Computed values

At the r²SCAN level, FeB-type TiSi (space group Pnma) shows a N(E) within ~0.2 eV of EF of 0.274 states/eV per atom.